Calculated properties

According to HSE06 ΔSCF on r2SCAN geometries, the Mg-Sn pair (Mg(Zn)–Sn(In)) in InGaZnO4 (No. 10) (Ga and Zn ordered in rows, charge +1, on the In site with 6 O at 2.17 to 2.23 Å, atom: O with 1 Mg at 2.03 Å, 1 Sn at 2.08 Å and 2 In at 2.21 to 2.22 Å, 2.0 Å from the defect) (remark: such values missed their lab check) has an O 1s XPS chemical shift vs. the equivalent site in the defect-free crystal of 0.63 eV and an O 1s BE shift referenced to the mean over O sites in the pristine host of 0.40 eV.